DFT results

| Crystal | Case | Method | Remark | Shortest Pd–Pd bond [Å] | Pd-Pd bond length (max) [Å] | Interatomic distance of the Pd-W bond (substrate to adsorbate) [Å] |
|---|---|---|---|---|---|---|
| clean Pd(111) | surface Pd atom (bonded to 9 Pd, and to W of the adsorbate; 0.1 Å below the adsorbate-free surface's top heavy atom) beside reacted W(CO)6 (split into C5O5W (on Pd) and CO (on Pd)), coverage 0.95 per nm² | r²SCAN+rVV10 | other products may be lower | 2.65 | 3.06 | 2.58 |